Computed values

r2SCAN+rVV10 run on MgGe4Se5 (R-3m) finished: magnetic moment = 0.00 μB per atom
DFT (LDA) run on LaNiSi2 (Cmcm), (131) surface, no spin finished: surface energy = 1.47 J/m²
r2SCAN+rVV10 run on NaBa6Nb(BO3)6 (R-3) finished: shear modulus = 36 GPa, Young's modulus = 92 GPa
DFT (r2SCAN) run on PdAs3 (Im-3), (100) surface finished: adsorption energy of whole H2S in r2SCAN = -0.24 eV
r2SCAN+rVV10 run on Li3Sr2Bi (R-3m), (11-20) surface finished: surface energy = 0.47 J/m²
DFT (r2SCAN) run on Zn2FeRu(P2O7)2 (P-1), (110) surface (remark: on (110), next to Ru) finished: energy of H2's fragments side by side in r2SCAN = -0.76 eV
r2SCAN+rVV10 run on La2Ce2O7 (lanthanum cerate) (Fd-3m), (110) surface finished: surface energy = 1.15 J/m²
DFT (r2SCAN) run on Ca2BiNbO6 (R3) finished: hole self-trapping energy = 0.88 eV, depth of the self-trapped hole's level = 1.83 eV
DFT (r2SCAN) run on Pd5Pb3 (Pmmn), (021) surface finished: surface energy = 0.89 J/m²
r2SCAN+rVV10 run on Mg2ZnO3 (Cmc2_1) finished: magnetic moment = 0.00 μB per atom
HSE06, as a correction to r2SCAN+rVV10 run on rhombohedral C60 polymer (C) (R-3m), (10-14) surface finished: ionisation energy by HSE06 at the most stable face = 5.50 eV, electron affinity by HSE06 = 4.18 eV; vs lab value: C (diamond, Fd-3m): electron affinity = 0.37 eV (bare surface, without hydrogen); C70 (fullerite): ionisation energy = 6.4 eV (UPS)
r2SCAN+rVV10 run on Na2Mo6Se3S3 (P-3) finished: magnetic moment = 0.00 μB per atom
DFT (r2SCAN) run on NaHfTi2N4 (P3m1) finished: shear modulus = 52.2 GPa, Young's modulus = 142 GPa
DFT (r2SCAN) run on rocksalt tantalum carbide, (100) surface finished: surface energy = 1.68 J/m²; vs lab value: TaC (phase not stated): mean surface energy = 1.29 J/m² (1373 K)
HSE06 with spin-orbit coupling where it matters, averaged at 300 K, over all directions run on Zn4Te3Se (P-43m) finished: mean hole mass in HSE06 = 0.49 mₑ
DFT (r2SCAN) run on CrNi2 (C2/m) finished: density = 8.27 g/cm³, energy above competing phases = 131 meV/atom, cohesive energy = 4.11 eV/atom, states at Fermi level = 0.85 per eV per atom